Computed values

BeMgHgSe3 (Cm, #8) by PBEsol => heat of formation -0.7 eV/atom
H4SnNCl3 (R3, #146) by MACE-MPA-0 (machine-learned potential) => heat of formation -0.9 eV/atom
BaEu4Y4 (I4/mmm, #139) by SevenNet-0 (machine-learned potential) => heat of formation 0.1 eV/atom
Y3IrZn2 (P4/mmm, #123) by MACE-MPA-0 (machine-learned potential) => heat of formation -0.5 eV/atom
Ba2Pd6GaAs (R-3m, #166) by HSE06 => heat of formation -0.9 eV/atom
SnMo2S3Se3 (P3m1, #156) by rev-vdW-DF2 => heat of formation -0.5 eV/atom
HfTeSe4 (P2/m) by HSE06 (remark: doubtful: it includes the strain energy of another functional's geometry) => heat of formation -0.7 eV/atom
GaGdO3 (Cmcm, #63) by r²SCAN (remark: doubtful: it includes the strain energy of another functional's geometry) => heat of formation -2.9 eV/atom